Computed values

When In5PdZr (#123) is calculated with GGA-PBEsol, the density of states within about 0.4 eV of the Fermi level is 0.479 states/eV per atom.